| compound | symmetry | method | mean distance d_avg of the 8 nearest atoms from the In site [angstrom] |
|---|---|---|---|
| AuIn3Sn4 | C2/m | PBE | 3.241 |